| Formula | Case | Functional | Remark | Core-level Si 2p3/2 binding energy (from the vacuum level of the adsorbate-free surface, calibrated to one measured line) [eV] | Core-level Si 2p3/2 binding-energy shift (relative to the substrate's own line) [eV] |
|---|---|---|---|---|---|
| α-cristobalite SiO2(101) surface with 4.9 single silanol groups per nm² | surface Si atom (bonded to 3 O, and to C of the adsorbate; 1.6 Å below the adsorbate-free surface's top heavy atom) beside reacted C2H2 (turned into C2H3O (with OH from the slab, on Si)), coverage 0.61 × 10¹⁴ cm⁻² | PBEsol ΔSCF on r2SCAN+rVV10 geometries | its lab check passed, but had no case like this; other products may be lower | 107.83 | -0.58 |